Compound, Case, Theory, Remark, "Infrared intensity (per cell, summed over both in-plane directions) [km/mol]"
(101)-oriented alpha-cristobalite SiO2 with 4.9 Q3 Si-OH surface sites per nm², "band of the O-H stretch of weakly hydrogen-bonded OH bonded to Si (2 modes per cell) at the reacting site before the step B-O-H* + HfCl4 → B-O-HfCl3* + HCl (earlier: BCl3 binds at O-H and loses Cl as HCl, then H2O replaces the grafted group's Cl with OH, releasing HCl (twice)), 1.6 nm² cell", PBEsol, "not checked against measurements; rough, from few k-points", 960